According to r2SCAN, aluminum (Al) (space group No. 225) ((110)[001] shear loading, all other σij = 0) (remark: past the first instability in r2SCAN) has a lowest vibrational frequency of a small supercell strained 21% in shear (rigid translations removed, imaginary shown as negative) of -1.37 THz, a lowest vibrational frequency of a small supercell strained 24.5% in shear (rigid translations removed, imaginary shown as negative) of -2.99 THz and a lowest vibrational frequency of a small supercell strained 28% in shear (rigid translations removed, imaginary shown as negative) of -3.88 THz. According to PBEsol on r2SCAN geometries, dissolved Ni in copper dialuminide (CuAl2) (space group No. 140) (rich conditions defined by equilibrium with the elemental solids or by vacancy formation energies falling to zero, other intermetallic or compound phases disregarded) (remark: the same calculation in r2SCAN missed its lab check) has an equilibrium activation energy Q for diffusion via Al vacancies in the Cu-rich limit, measured from its lowest-energy site of 2.93 eV and an activation energy for Al-vacancy-mediated diffusion at equilibrium under Al-rich conditions, referenced to the most stable site of 3.97 eV. At the PBE0-D3(BJ) level, the gas-phase reaction WO2I → WOI + O (remark: not checked against measurements) shows a 298 K enthalpy of reaction of 662.5 kJ mol⁻¹ and a ΔrS(298 K, 1 bar) of 142 J/(mol K). At the LAK on r2SCAN geometries level, an O atom (bonded to 1 In, 1 Ga and 2 Zn; 3.04 Å from the defect) at an O vacancy holding one H (charge -1; as H on metal; the missing O was bonded to 1 In and 3 Zn; nearest metals Zn at 1.6 Å, Zn at 1.8 Å, In at 2.0 Å, Zn at 2.1 Å and Zn at 3.5 Å) in amorphous InGaZnO_x (In/Ga/Zn molar ratio 1/1/4) (remark: such values missed their lab check; a learned potential made the glass; it may ionize in a larger cell; metals trap two of the electrons, and in HSE06 such forms are almost never as stable as charge +1; the sign means little, as η is near 1) shows a ¹⁷O quadrupole coupling constant (C_Q) of -1.80 MHz. At the r2SCAN level, copper diffusion by exchange with a vacancy in RuTi (space group No. 221) (occupying the Ru lattice site, associated with a missing Ru atom) (remark: this method missed its lab check; an upper bound) shows an activation energy for diffusion with a frozen-in vacancy concentration of 4.02 eV. At the rev-vdW-DF2 level, CH3C(O)NC(ads) → CH3CO(ads) + CN(ads) on Ru(0001) shows a N-C separation at the saddle point for the dissociating bond of 1.80 Å, a ν‡ (magnitude of the imaginary frequency, fixed slab) of 334 cm^-1, a net Bader charge of the adsorbate at the transition state of -1.05 e and a zero-point vibrational energy correction to the forward reaction barrier of -0.09 eV. At the BEEF-vdW on rev-vdW-DF2 geometries level, an ordered monolayer of the phosphonic acid C6H7O3P (R-PO(OH)2 → RPO3H* + ½ H2, R = phenyl) on clean Cu(111) (2-molecule cell, 4.55 molecules/nm²) (remark: not checked against measurements) shows an average reaction energy per adsorbate (uncoated surface and gas as reference, negative = favourable) of -1.01 eV and a φ (uncoated substrate) of 4.99 eV. According to RPBE at r2SCAN's lattice, the (H(i) + V(O)) complex in alpha-alumina (space group No. 167) (charge -3, C1 symmetry, local vibrational mode: the 3rd highest of 3, a bend or wag of H across its bonds to Al and Al) has a harm. freq. of 972 cm^-1. According to DD-r2SCAN, the point defect S(O) in IGZO (InGaZnO4) (space group No. 10) (cation-ordered structure, O site coordinated by 1 Ga + 3 In, average distance 2.15 Å, total magnetic moment 1 μB for q = +5 and 0 μB for q = +4, metastable configuration for q = +4) (remark: it has rearranged away from the named sites; one charge is never the lowest (negative U); an unsure charge correction; from an extrapolated curve; such barriers missed their lab check, and real ones can be far lower) has a classical electron capture barrier at charge +5 from the configuration coordinate diagram of 0.29 eV. At the r2SCAN-D4//PBE0-D3(BJ) level, the gas-phase reaction MoF3Cl2 → MoF2Cl2 + F shows a bond dissociation enthalpy, ΔH_298 of 389.0 kJ mol⁻¹. According to r2SCAN, polar orthorhombic (Pca21) ZrO2 with Ce on 6.25% of the cation sites ((111) film at -1% biaxial strain, one quasi-random Zr30Ce2O64 cell, uniform polarization reversal with oxygen crossing the cation planes, through Pbcm) (remark: the same calculation in r2SCAN+rVV10 missed its lab check; real films switch at far lower fields) has a forward-switching intrinsic Ec, from the steepest gradient of the energy–polarization path of 14.0 MV/cm and a theoretical intrinsic coercivity from the steepest slope of the polarization-reversal path, backward of 13.7 MV/cm. According to B2GP-PLYP-D3(BJ)//ωB97X-D3(BJ), the gas-phase dissociative ionization e⁻ + SiH2(nBu) → SiH(nBu) + H⁺ + 2 e⁻ (remark: not checked against measurements) has a thermochemical onset at 0 K of 16.46 eV. At the PBE0-D3(BJ)//ωB97X-D3(BJ) level, the gas-phase ligand exchange CrO2Cl2 + BH3 → CrH(O)2Cl + BH2Cl (remark: not checked against measurements) shows an enthalpy of the singlet transition state for step 1 of 2 relative to the separated reactants at 298 K of -20.7 kJ mol⁻¹. At the HSE06 (partly with r2SCAN force constants) + T-matrix and Boltzmann transport level, the point defect O(i) in aluminum nitride (AlN) (with 1 × 10²⁰ cm⁻³ of charge-neutral defects) (remark: the same calculation in r2SCAN missed its lab check) shows an average defect scattering rate of 2 THz phonons from the force-constant difference alone of 0.43 ns⁻¹, an average defect scattering rate of 3 THz phonons from the force-constant difference alone of 2.4 ns⁻¹, an average defect scattering rate of 4 THz phonons from the force-constant difference alone of 8.6 ns⁻¹, an average defect scattering rate of 6 THz phonons from the force-constant difference alone of 76 ns⁻¹, an average defect scattering rate of 8 THz phonons from the force-constant difference alone of 80 ns⁻¹ and an average defect scattering rate of 12 THz phonons from the force-constant difference alone of 48 ns⁻¹. According to r2SCAN, wurtzite-type AlN with zinc substituted on 8.33% and hafnium on 8.33% of the cation sites ((0001) film, biaxial strain ε = +3%, one Al40Zn4Hf4N48 quasirandom cell, no domain walls) (remark: the same calculation in r2SCAN+rVV10 missed its lab check) has a clamped-film piezoelectric coefficient d33,f along the film normal of 10.12 pm/V. According to r2SCAN+rVV10, a surface Rh atom (bonded to 9 Rh, and to C and Ga of the adsorbate; 0.2 Å above the adsorbate-free surface's top heavy atom) beside reacted GaEt3 (split into C2H5Ga (on Rh) and 2 × C2H5 (on Rh)) on clean Rh(111) (coverage 1.01 × 10¹⁴ cm⁻²) (remark: other products may be lower) has a minimum bond distance r_min(Rh–Rh) of 2.63 Å, a d_max(Rh–Rh) of 2.83 Å, a d(Rh–C_ads) of 2.11 Å and a d(Rh–Ga_ads) of 2.60 Å. At the LC-ωPBE-D3(BJ)/SMD//B3LYP-D4 level, aqueous-phase B–O bond scission by H2O, assisted by H3PO4, in the B(OH)F–OSi(OH)3 cluster model of borosilicate glass (3 additional explicit water molecules, 1 M etchant, associative mechanism) (remark: this method missed its lab check) shows an overall free-energy barrier ΔG‡ (25 °C, largest climb from the reactants or any earlier minimum, even an off-pathway one) of 62.4 kJ mol⁻¹ and a per-bond log10 TST rate (rate in s⁻¹) for 1 M etchant at T = 25 °C of 1.9. According to r2SCAN+rVV10//rev-vdW-DF2, the reaction MoO(NH)Cl* → MoONCl* + H* on Mo/N-terminated β-Mo2N(001) (remark: the same calculation in rev-vdW-DF2 missed its lab check) has a reaction barrier measured from the adsorbed reactant of 0.99 eV. According to RPBE, iridium (Ir) (space group No. 225) (triaxial tension, σ1 = σ2 = σ3) (remark: not checked against measurements; in r2SCAN an instability sets in before the peak) has a first-peak true stress of the perfect crystal under hydrostatic tensile loading of 45.5 GPa and a mean linear strain ε_eng at σ_peak of 12 %. At the HSE06 level, V_O with 2 added Cl near the a-Al2O3/a-InGaZnO4 interface (distance from interface 1 into the amorphous Al2O3: 0.6 Å) (remark: one site in one model) shows a total spin magnetic moment (q = +1) of 1 Bohr magnetons and a maximum Hirshfeld spin moment on a single atom (O), charge state +1 of 0.55 Bohr magnetons. According to HSE06 on r2SCAN geometries (VASP), Sb on C's site at the intrinsic stacking fault on (111) in carbon (C) (space group No. 227) (q = +1, with respect to the same defect in the bulk) (remark: not checked against measurements) has a site energy at 0.3 Å from the fault center (hexagonal stacking) of -0.753 eV and a site energy at 1.8 Å from the fault center (hexagonal stacking) of -0.375 eV. At the a collision-limit estimate on PBE0-D3(BJ) with Lindemann falloff level, the gas-phase reaction HiPr-amd → CH3CH(CH3)NHC(CH3)NCHCH3 + CH3 (HiPr-amd: N,N'-diisopropylacetamidine) (remark: not checked against measurements) shows an upper bound on the rate constant as log10(k/s⁻¹), 300 °C, 100 Pa N2 of -7.8. According to ωB97M-V//PBE0-D3(BJ), the gas-phase reaction HfF(OMe)3 → Hf(OMe)3 + F (remark: not checked against measurements) has a bond dissociation enthalpy, ΔH_298 of 664.7 kJ mol⁻¹, a ΔGr at 298 K and 1 bar of 613 kJ mol⁻¹, a ΔGr at 500 K and 1 bar of 577 kJ mol⁻¹ and a ΔGr at 700 K and 1 bar of 540 kJ mol⁻¹. According to r2SCAN+rVV10, ZnCl2 adsorbed on hydroxylated β-Ga2O3(010), with 5.8 terminal OH and 5.8 bridging OH per nm² (coverage 0.73 per nm², intact) (remark: partly dissociated, with a bond stretched by over 18%) has an adsorbate net charge from Bader analysis of -0.05 e and a vacuum level shift upon adsorption of 1.21 eV. At the r2SCAN+rVV10 level, a freestanding (100)-oriented monoclinic Hf0.5Zr0.5O2 (P21/c) thin film with a thickness of 6 cation layers (Hf and Zr planes interleaved one by one, top and bottom faces each gaining 1 O as peroxide per 27 Å² cell) (remark: not checked against measurements) shows a bulk-referenced out-of-plane strain between cation planes 1 and 2 (labeled from the higher-vacuum-level side) of -1.6 %, a bulk-referenced out-of-plane strain between cation planes 2 and 3 (labeled from the higher-vacuum-level side) of 0.1 %, a bulk-referenced out-of-plane strain between cation planes 3 and 4 (labeled from the higher-vacuum-level side) of -0.2 %, a bulk-referenced out-of-plane strain between cation planes 4 and 5 (labeled from the higher-vacuum-level side) of 0.2 % and a bulk-referenced out-of-plane strain between cation planes 5 and 6 (labeled from the higher-vacuum-level side) of -1.4 %. At the PBEsol level, rs-ZnO with 4.17% In and 2.08% charge-compensating vacancies on the cation sites (stress-free, Zn45In2O48 SQS supercell, one configuration) (remark: the same calculation in r2SCAN+rVV10 missed its lab check) shows an energy relative to the wurtzite phase of 181.3 meV per formula unit. According to PBEsol ΔSCF on r2SCAN+rVV10 geometries, an O atom (bonded to 3 Ga of the surface) of reacted O3 (split into O2 (on As and Ga) and O (on Ga)) on clean (110)-oriented GaAs surface (coverage 0.74 × 10¹⁴ cm⁻²) (remark: its lab check passed, but had no case like this; other products may be lower) has an O 1s binding energy (referenced to the vacuum level of the adsorbate-free surface, calibrated to one measured line) of 535.51 eV. At the r2SCAN level, an In atom (neighbours O at 2.09, 2.11, 2.13 and 2.58 Å; H at 1.88 Å; nearest metal In at 3.37 Å; 1.88 Å from the defect) at an O vacancy holding one H (charge +1; as H on metal; the missing O was bonded to 3 In; nearest metals In at 2.0 Å, In at 2.1 Å, In at 2.8 Å, In at 3.3 Å and In at 3.7 Å) in a-InZnO (In:Zn = 2:1) (remark: such values missed their lab check, which had only other elements; a learned potential made the glass) shows a ¹¹⁵In nuclear quadrupole coupling constant (C_Q) of -182 MHz and a quadrupole asymmetry parameter η of 0.66. At the RPBE//rev-vdW-DF2 level, the (10-10) surface plane of pentatitanium trisilicide (Ti5Si3) (space group No. 193) (outer planes as cut: Si2/Ti2/Ti2/Ti2Si2 at depths of 0.0/0.4/0.9/2.5 Å) (remark: not checked against measurements) shows an E_vac − EF of 4.44 eV. Experimentally, Ti5Si3 (P63/mcm) has a work function of 3.71 eV. At the r2SCAN on r2SCAN+rVV10 geometries level, the reaction Si-O + NH3 → Si-NH2 + H-O of one molecule with one Si-O bond in porous organosilicate glass (SiCOH) with two methyl groups to three Si (modelled as Si27C18O45H54) (at one 1.63 Å bond picked for a low product, with the attacked Si bonded to 3 O and 1 C, and the leaving O to 2 Si at an angle of 138° to the bond) (remark: barely checked against measurements; the glass is a bond-switching model; probably about 0.2 eV too low, to judge by coupled cluster on molecules) shows an energy of the activated complex relative to the free gas and the bare glass of 1.49 eV and an energy barrier relative to the most stable pre-reaction complex at the bond of 1.71 eV. At the r2SCAN+rVV10 level, the band of the Sb-H stretch of SbH2 bonded to Ge (2 modes per cell) at the reacting site after the step SbH3(g) → SbH2* + H* (at the two atoms of one dimer (bare Ge and bare Ge)) on otherwise H-passivated Si(001)-(2×1) surface (2.4 nm² supercell) (remark: the product may have lower forms) shows a minimum harmonic wavenumber among the band's modes of 1927 cm^-1 and a harmonic frequency ω of the band's highest-frequency mode of 1933 cm^-1. At the PBE0-D3(BJ)//ωB97X-D3(BJ) level, the reactant complex of the gas-phase reaction Hf(CH3)2Cp2 + HOSiH2OSiH2OH → Hf(OSiH2OSiH2OH)(CH3)2Cp + CpH (singlet; second reactant: a molecular model of a pair of neighbouring silanols; surface modeled: silica) (remark: not checked against measurements) shows a ΔH_298 with respect to the isolated reactants of -31.7 kJ mol⁻¹.